Calculated properties

compound & symmetry & case & method & remark & result \\
\hline
amorphous In-Ga-Zn oxide (In:Ga:Zn = 4:1:1) & - & O atom (neighbours Ga at 1.88 Å (which has 4 O), Ga at 1.96 Å (4 O), Zn at 2.15 Å (3 O), In at 2.16 Å (5 O); 2.33 Å from the defect) at an O vacancy (charge 0; the missing O was bonded to 2 In, 1 Ga and 1 Zn; nearest metals Zn at 1.7 Å, Ga at 2.0 Å, In at 2.4 Å, In at 2.6 Å and Ga at 3.2 Å), 1 eV broadening, energy scale calibrated to ZnO's measured peak & r²SCAN with a full core hole & such values missed their lab check; a learned potential made the glass & onset of the O K-edge absorption (where the cross-section reaches 0.25 Mb) 532.39 eV; centroid of the O K-edge absorption (over 528 to 548 eV) 538.57 eV; peak energy of the O K-edge absorption (1st of 3 peaks) 536.5 eV; peak energy of the O K-edge absorption (2nd of 3 peaks) 538.3 eV; peak energy of the O K-edge absorption (3rd of 3 peaks) 544.8 eV \\
bulk SiGe (F-43m) in which 3.12% of the silicon sites are occupied by sulfur (impurity density 7.3×10²⁰ cm⁻³) & - & ordered alloy, periodic array of neutral dopants, at the undoped r2SCAN lattice, site symmetry -43m, no spin-orbit coupling & TASK on r²SCAN geometries & not checked against measurements; another form is close in energy, and other methods may prefer it; its carriers are neither clearly free nor bound & shift of the valence band edge on doping (aligned at the host's cores) -0.109 eV; spectral weight kept by the valence band edge 95 %; share of the valence band edge on S 1.9 % \\
vitreous Ta$_{2}$O$_{5}$ & - & reaction Ta-O + H2S → Ta-SH + H-O of one molecule with one Ta-O bond, at one 2.02 Å bond picked as typical, with the attacked Ta bonded to 6 O, and the leaving O to 2 Ta at an angle of 167° to the bond & PBE0-D3(BJ) on r²SCAN+rVV10 geometries & barely checked against measurements; a learned potential made the glass; probably about 0.2 eV too low, to judge by coupled cluster on molecules; the search is unsure in glasses with a metal; the attacked bond doesn't fully break & transition-state energy (relative to the free gas and the empty glass) 2.51 eV \\
H diffusion along the coincidence interface of Rh(111) with TiN(001) & - & matched at 16:11 surface cells, rotated by 4.3°, TiN strained by 2.4% and -0.8% & PBEsol & the same calculation in r2SCAN missed its lab check; an idealized interface & segregation energy from its most stable site in bulk Rh (negative if bound) -0.27 eV \\
bare Co(0001) & - & C atom (in CH3; bonded to 3 H, and to 3 Co of the surface) of the adsorbed product of the step GaMe3 → GaMe2* + Me*, coverage 1.19 per nm² & r²SCAN ΔSCF on r²SCAN+rVV10 geometries & its lab check passed, but had no case like this; the product may have lower forms & core-level C 1s binding energy (from the Fermi level, calibrated to one measured line) 283.77 eV \\
clean Ta(110) & - & surface Ta atom (bonded to 10 Ta, and to N of the adsorbate; level with the adsorbate-free surface's top heavy atom; one of 2 alike) beside adsorbed atomic N, coverage 0.81 per nm² & r²SCAN+rVV10 & - & shortest bond length Ta-Ta 2.77 Å; longest bond length Ta-Ta 3.35 Å; bond length Ta-N (to the adsorbate) 2.22 Å \\
wurtzite GaN & P6$_{3}$mc, no. 186 & B–Li defect pair (B$_{\mathrm{Ga}}$–Li$_{\mathrm{Ga}}$), charge -1, C1 symmetry, atom: the defect's B, with 4 N as neighbours & r²SCAN & - & on-site force constant (stiffest axis, with all other atoms held) 17.8 eV/Å²; on-site force constant (middle axis, with all other atoms held) 15.9 eV/Å²; on-site force constant (softest axis, with all other atoms held) 13.6 eV/Å² \\
clean m-ZrO$_{2}$($\bar{1}$11) & - & C atom (bonded to 2 H, C and Ga; C-C 1.53 Å, C-Ga 2.00 Å) of intact adsorbed GaEt3, coverage 0.75 per nm² & PBEsol ΔSCF on r²SCAN+rVV10 geometries & its lab check passed, but had no case like this & core-level C 1s binding energy (from the vacuum level of the adsorbate-free surface, calibrated to one measured line) 288.66 eV \\